{"formula": "BaSiAs2S6", "sg": "P21", "case": "no spin", "xc": "r2SCAN", "enthalpy of formation [eV per atom]": -0.81}
{"formula": "Al1 O6 Sb1 Si1", "sg": "P321", "xc": "r2SCAN+rVV10", "calculated energy band gap [eV]": 3.55}
{"formula": "B3 Ni5", "sg": "C2", "xc": "r2SCAN", "calculated energy band gap [eV]": 0.00}
{"formula": "Mn1 O6 Sn1 Zn2", "sg": "C2", "xc": "r2SCAN+U+rVV10", "D_calc [g cm⁻³]": 5.93, "formation energy with respect to competing phases [meV per atom]": 61}
{"formula": "Ba2 Bi1 Li1 O1", "sg": "P4/mmm", "xc": "r2SCAN+rVV10", "compression modulus [GPa]": 43}
{"formula": "(10-14) Cl3 Cu1 Sn1 surface", "sg": "R-3c", "xc": "r2SCAN+rVV10", "surface energy per unit area [J m⁻²]": 0.22}
{"formula": "CrSi (chromium monosilicide)", "sg": "I4₁md", "xc": "r2SCAN", "magnetic moment [μ_B/atom]": 0.00}
{"formula": "N1 O2 Ta2", "sg": "C222₁", "xc": "r2SCAN", "magnetic moment [μ_B/atom]": 0.00}